Calculated properties

| Crystal | Space group | Functional | Remark | Result |
|---|---|---|---|---|
| CaHfSe3 | #194 | r2SCAN+rVV10 | - | interband ε2 (0.5 eV) 4.5; interband ε2 (0.75 eV) 4.5; interband ε2 (1 eV) 8.5; interband ε2 (1.25 eV) 8.4; interband ε2 (1.5 eV) 3.4; interband ε2 (2 eV) 3.6 |
| stillwellite-type SrBPO5 | - | DFT (r2SCAN) | - | mean electron effective mass 0.50 m_e |
| LaMoN3 | #11 | DFT (r2SCAN) | - | hydrostatic bulk modulus 112 GPa |
| Y6FeSe2 | #189 | DFT (r2SCAN) | - | electrons per atom (filled shells, Y 4d) 2.2; band centre from the Fermi level (filled shells, Y 4d) -1.62 eV; electrons per atom (filled shells, Fe 3d) 6.7; band centre from the Fermi level (filled shells, Fe 3d) -2.46 eV; electrons per atom (filled shells, Se 4p) 4.6; band centre from the Fermi level (filled shells, Se 4p) -4.81 eV |
| Y4SiCSb | Cmcm | DFT (r2SCAN) | - | plasma frequency 2.39 eV; rms Fermi velocity 3.15 ×10⁵ m/s; resistivity times mean free path 29.2 ×10⁻¹⁶ Ω m²; lowest plasma frequency 2.29 eV; highest plasma frequency 2.47 eV; resistivity times mean free path along best axis 27.9 ×10⁻¹⁶ Ω m² |
| La3MoC3 | #63 | DFT (r2SCAN) | - | states at the Fermi level 0.27 per eV per atom |
| La2Zn5Al3 | Ibam | DFT (r2SCAN) | metallic, and in good metals electrons carry most of the heat | bulk over shear modulus 1.55; longitudinal sound speed 5.01 km/s; transverse sound speed 2.95 km/s; mean sound speed 3.27 km/s; Debye temperature 360 K; minimum lattice thermal conductivity 0.83 W/(m K) |
| VCr5Ir6 | #71 | DFT (r2SCAN) | - | states at the Fermi level per eV per atom of its element (V 3d) 0.89; states at the Fermi level per eV per atom of its element (Cr 3d) 0.91; states at the Fermi level per eV per atom of its element (Ir 5d) 0.60 |
| MnNi2Pd6 | #12 | DFT (r2SCAN) | - | mean Bader basin volume (Mn) 10.6 Å³; mean Bader basin volume (Ni) 11.5 Å³; mean Bader basin volume (Pd) 15.6 Å³ |
| RuSe2 | #12 | r2SCAN+rVV10 | - | electron mass within layers 1.7 m_e; electron density of states mass 3.3 m_e; effective density of conduction states at 300 K 1.5e+20 per cm³; distance to the next conduction band 0.34 eV; hole mass 0.68 m_e; hole mass within layers 0.83 m_e |
| Li2YNpCl8 | #10 | r2SCAN+rVV10 | - | mean electron effective mass 29.00 m_e |
| Sc4Rh2PtZn | R-3m | DFT (r2SCAN) | - | mean Bader charge (Sc) 1.58 e; mean Bader charge (Rh) -1.75 e; mean Bader charge (Pt) -1.96 e; mean Bader charge (Zn) -0.86 e |